crystal & space group & case & functional & CBM depth below vacuum [eV] \\
\hline
LiCdBO$_{3}$ (001) & #2 & thickness t = 16.5 Å & r2SCAN & 3.02 \\
mercury zinc oxide (HgZn$_{2}$O$_{3}$) & #43 & (010) facet, thickness t = 10.2 Å & r2SCAN+SOC & 5.05 \\